Computed values

At the OFR2 level, rhombohedral Hf2MnCo3 in R-3m shows a total magnetic moment per atom of 0.58 μB/atom.
At the DFT-HSE06 level, orthorhombic ScKSnS4 in Imma shows an average volume per atom of 25.8 Å^3/atom.
At the DFT-r2SCAN level, LaScO2Se in Cmcm (+2.4% uniaxial strain along [100]) shows an average volume per atom of 18.3 Å^3/atom.
According to MACE-MPA-0 (machine-learned potential), monoclinic Au2CdGeSe3Te in Cm (remark: without LO-TO splitting) has a highest optical phonon frequency at Γ of 216 cm-1.
At the DFT-PBEsol level, orthorhombic NiPdGe2O8 in Imm2 (remark: doubtful: the average over energy may be far from the value at the Fermi level itself, and can even change the other way) shows a density of states within about 0.4 eV of the Fermi energy of 0.355 states/eV per atom.
According to PET-MAD-S 1.6 (machine-learned potential), monoclinic Ga3B5N6Sb2 in Pm has an average volume per atom of 13.5 Å^3/atom.
At the vdW-DF-cx level, monoclinic C2H3AuClN in P2_1/m shows a calculated band gap Eg of 3.32 eV.
At the DFT-r2SCAN level, rhombohedral ScWN3 in R3c (with the lattice vectors of YWN3) shows a calculated band gap Eg of 1.70 eV.
According to DFT-PBEsol, trigonal Hf3FeCo2 in P-3m1 has a ΔHf of -0.38 eV/atom.
At the DFT-PBEsol level, hexagonal Hf4CrC2Te in P-6m2 (with the lattice vectors of Hf4AlC2Te) shows a total magnetic moment per atom of 0.32 μB/atom.
At the DFT-PBEsol level, tetragonal HfPt2Ni in I4/mmm shows a Debye temperature ΘD from the average sound velocity of 322.0 K.
At the DFT-HSE06 level, triclinic Ti2TaMoC3 in P-1 shows a density of states within about 0.4 eV of the Fermi energy of 0.324 states/eV per atom.